Calculated properties

formula & case & method & remark & result \\
\hline
the reaction CH3CH(CH3)NH* → CH3CH(CH3)N* + H* on Ni/Si-terminated NiSi(010) (axes b < a < c) & - & optB88-vdW//rev-vdW-DF2 & not checked against measurements & reaction energy for separately adsorbed reactants and products -0.26 eV \\
Si₃₆O₇₅H₆ model of amorphous SiO₂ with a 1:6 OH-to-Si ratio & reaction Si-OH + H2S → Si-SH + H2O of one molecule with one Si-OH bond, for cleavage of one typical Si–O bond of length 1.61 Å, Si center bound to 4 O, departing O bound to 1 H and 1 Si, Si–O–H angle 117° & rev-vdW-DF2 on r²SCAN+rVV10 geometries & the same calculation in r2SCAN+rVV10 missed its lab check on reaction energies; the glass is a bond-switching model & energy change on reaction (starting from the free gas and the empty glass, by-product lost to the gas phase, negative if energetically favoured) 0.53 eV \\
chlorinated α-Al2O3(0001), with 5.1 terminal Cl and 5.1 bridging OH per nm² & reaction O-H* + Ti(OiPr)4 → O-Ti(OiPr)3* + iPrOH (first ligand exchange), 1.37 nm² cell & RPBE//r²SCAN+rVV10 & not checked against measurements & overall reaction energy, from separated reactants to separated products 3.68 eV; E(separated products, best site found) − E(separated reactants) 3.42 eV; E(adsorbed products) − E(separated reactants), before desorption 3.76 eV; ΔE_des of the gaseous product -0.08 eV \\
fluorinated (111) facet of bixbyite In₂O₃ carrying 3.4 F per square nanometre & ligand transfer F* + Ga(NMe2)3 → NMe2* + GaF(NMe2)2, which hands NMe2 to a top In atom (originally bonded to 3 O and 3 F), surface area of 1.78 nm² per cell & HSE06-D3(BJ)//r²SCAN+rVV10 & not checked against measurements & E_rxn for the most stable form of the surface found, isolated reactants to isolated products -0.04 eV \\
surface reaction PH₂_ads → PH_ads + H_ads on single-crystal Pt(111) & - & r²SCAN+rVV10//rev-vdW-DF2 & not checked against measurements & reaction energy for separately adsorbed reactants and products -0.90 eV \\
reaction Al(MeCp)Cl2* → Al(MeCp)Cl* + Cl* on Al-terminated D023-ZrAl3(110) & - & r²SCAN+rVV10//rev-vdW-DF2 & this method puts whole depositions too far uphill & reaction energy for separately adsorbed reactants and products 0.00 eV \\
amorphous InGaZnO₄ with 6.9×10¹⁴ OH/cm² & reaction O-In(acac)2* + H2O → O-In(OH)(acac)* + Hacac (co-reactant's ligand exchange; following O-H* + In(acac)3 → O-In(acac)2* + Hacac; the grafted In is bonded to two O of the surface), A = 1.16 nm² per surface cell & ωB97M-V//r²SCAN+rVV10 & not checked against measurements; one patch of a glass that a learned potential made & E(separated products, best site found) − E(separated reactants) 0.59 eV \\
otherwise clean Ge(001)-2×1 & reaction CH3* + H* → CH4(g) (recombinative desorption) at facing atoms of two dimer rows (Ge-CH3 and Ge-H), 2.56 nm² cell & HSE06-D3(BJ)//r²SCAN+rVV10 & not checked against measurements & reaction energy including product desorption 0.44 eV; reaction energy, final state = products on the surface before desorption 0.23 eV; ΔE_des of the gaseous product 0.22 eV \\
CH₃CH₂OH* → CH₃CH₂O* + H* on Cp-precovered Ir(111) (1.9 Cp/nm²) & in-plane cell area 1.61 nm² & optB88-vdW//rev-vdW-DF2 & not checked against measurements; the layer has a lower arrangement that the search missed & reaction energy for separately adsorbed reactants and products 0.05 eV \\
reaction tmeda* → CH3N(CH3)CH2CH2* + N(CH3)2* on Al-terminated Ni2Al3(10-11) & tmeda: tetramethylethylenediamine & r²SCAN+rVV10//rev-vdW-DF2 & not checked against measurements & reaction energy for separately adsorbed reactants and products -2.07 eV \\
amorphous hydrogenated silicon carbide (a-SiC:H) containing 42 at.% hydrogen (Si₄₀C₄₄H₆₀ model) & reaction Si-H + H2S → Si-SH + H2 of one molecule with one Si-H bond, cleavage of one typical 1.51 Å bond between the attacked Si (bonded to 1 H, 3 C) and H (bonded to 1 Si) & rev-vdW-DF2 on r²SCAN+rVV10 geometries & the same calculation in r2SCAN+rVV10 missed its lab check on reaction energies; the glass is a bond-switching model & energy change on reaction (starting from the free gas and the empty glass, by-product lost to the gas phase, negative if energetically favoured) 0.48 eV \\
CH₃CH₂I* → C₂H₅* + I* on Cp-precovered Mo(110) (2.3 Cp/nm²) & in-plane cell area 1.75 nm² & optB88-vdW//rev-vdW-DF2 & not checked against measurements & reaction energy for separately adsorbed reactants and products -2.07 eV \\
conversion of adsorbed CHCHCHCHCCHCH and adsorbed oxygen into adsorbed CHCHCCHCHCHC and adsorbed OH on Rh(100) & - & rev-vdW-DF2 & not checked against measurements & reaction energy for separately adsorbed reactants and products -0.20 eV \\
Ru(10-10) with 9.8×10¹⁴ O/cm² on its terrace & etch step *RuO + *O → RuO2(g) (the Ru is an adatom, and takes O from the terrace), surface area of 0.92 nm² per cell & rev-vdW-DF2//r²SCAN+rVV10 & not checked against measurements; a structure isn't fully relaxed; another form of the site takes a further ligand with no barrier; its electronic state is in doubt; r2SCAN+rVV10's magnetism here may be an artefact; the open-shell product is less sure & ΔE to the separated products 2.41 eV \\
reaction SiH₃Cl* → SiH₂Cl* + H* on Si-terminated TaSi₂(10-12) precovered with 7.9 CH₃ per nm² & in-plane cell area 1.53 nm² & r²SCAN+rVV10//rev-vdW-DF2 & not checked against measurements; the surface itself rearranges; an adsorbed state may be short-lived; it may split as it lands; the layer has a lower arrangement that the search missed & reaction energy for separately adsorbed reactants and products -1.15 eV \\
Al(CH₃)₃* + RuCl₂(CO)₃* → Al(CH₃)₃Cl* + RuCl(CO)₃* step on the (110) surface of RuAl with mixed Al/Ru termination & - & optB88-vdW//rev-vdW-DF2 & this method puts whole depositions too far uphill & reaction energy for separately adsorbed reactants and products 0.09 eV \\
reaction Al(dmap)I* → AlI* + dmap* on Al/Cu-terminated η2-CuAl(001) (axes b < c < a) & dmap: 1-dimethylamino-2-propoxide & optB88-vdW//rev-vdW-DF2 & this method puts whole depositions too far uphill & reaction energy for separately adsorbed reactants and products 0.45 eV \\
clean MgO(100) surface & ligand transfer O* + SOBr2 → O-SOBr* + Br*, which hands Br to a top Mg atom (originally bonded to 5 O), surface area of 1.41 nm² per cell & rev-vdW-DF2//r²SCAN+rVV10 & not checked against measurements; the ligand ends on another atom & reaction energy with the separated reactants as the zero of energy -1.07 eV \\
otherwise clean GaAs(111)A (2×2) & reaction Cl* + H* → HCl(g) (recombinative desorption) at two bonded surface atoms (Ga-Cl and As-H), A = 1.66 nm² per surface cell & HSE06-D3(BJ)//r²SCAN+rVV10 & not checked against measurements & reaction energy including product desorption 1.12 eV; reaction energy, final state = products on the surface before desorption 0.82 eV; ΔE_des of the gaseous product 0.30 eV \\
clean GaP(110) surface & etch step (*F)(*PH)GaF2 → the surface without it + GaF3(g) (GaF3 leaving; once the site has reacted with 3 HF), surface area of 1.25 nm² per cell & RPBE//r²SCAN+rVV10 & not checked against measurements & ΔE to the separated products 1.17 eV; energy change on desorption of the gaseous product 1.13 eV \\
*Mo(NH)I₂ → *Mo(HI)NI on β-Mo₂N(001) (Mo/N termination) & - & r²SCAN+rVV10//rev-vdW-DF2 & this method puts whole depositions too far uphill; the program warned about an electronic state & reaction energy for separately adsorbed reactants and products 2.68 eV \\
Si(100)-(2×1):H with one H per dimer atom & etch step (*Si)SiI3 → *SiI + SiI2(g) (SiI2 leaving; once the site has reacted with 2 HI), simulation cell of 1.18 nm² & HSE06-D3(BJ)//r²SCAN+rVV10 & r2SCAN+rVV10 missed its lab check on desorption; may include the relief of strain in an etched pit & energy change on reaction to the separated products 1.88 eV; E_des of the gaseous product 0.91 eV \\
Co(CH₂CHCH₂)* → Co* + CH₂CHCH₂* on the Co/Si-terminated CoSi₂(110) surface & - & r²SCAN+rVV10//rev-vdW-DF2 & this method puts whole depositions too far uphill & reaction energy for separately adsorbed reactants and products -0.55 eV \\
Si₂Cl₆(ads) → SiCl₂SiCl₃(ads) + Cl(ads) on tetragonal MoSi₂(110) (Mo/Si termination) & - & optB88-vdW//rev-vdW-DF2 & not checked against measurements & reaction energy for separately adsorbed reactants and products -0.93 eV \\